Computed values

crystal	method	Si-F bond length in the transition state (breaking bond) [Å]	imaginary frequency of the transition state (magnitude, rigid slab) [1/cm]	net adsorbate charge at the transition state from Bader analysis [e]	ZPE(TS) − ZPE(reactant state) [eV]
the reaction SiF2N(CH3)2* → SiFN(CH3)2* + F* on Mo/Si-terminated tetragonal MoSi2(110)	rev-vdW-DF2	2.31	161	-0.60	-0.05